First-principles data

## low-density a-InGaZnO4 (ρ = 5.24 g/cm³), In atom (bonded to 5 O; 3.33 Å from the defect) at interstitial H (charge -1; as H on metal; nearest metals Zn at 1.8 Å, In at 1.9 Å, Zn at 2.7 Å, Ga at 2.7 Å and In at 2.8 Å)
r²SCAN results
remark: not checked against measurements; a learned potential made the glass; usually not the lowest form at this charge; includes a lasting rearrangement of the glass; without the cell's charged background, about 0.2 eV higher per unit of positive charge; with the core hole its sign may differ
In 1s binding energy shift in the initial-state approximation, relative to the In mean in the pristine film: 0.27 eV
In 1s binding energy shift in the initial-state approximation, relative to the same atom without the defect: -0.08 eV